First-principles data

monoclinic TlSr2TaO6 (space group P21/c) by r²SCAN -> net magnetic moment μ 0.0 μ_B/atom
CsCl-type CuBe by GGA-PBE -> net magnetic moment μ 0.0 μ_B/atom
orthorhombic Cs2LiVO4 (space group Cmc21) by GGA-PBE -> net magnetic moment μ 0.0 μ_B/atom
rhombohedral Ni3OsO6 (space group R3) by r²SCAN -> net magnetic moment μ 0.0 μ_B/atom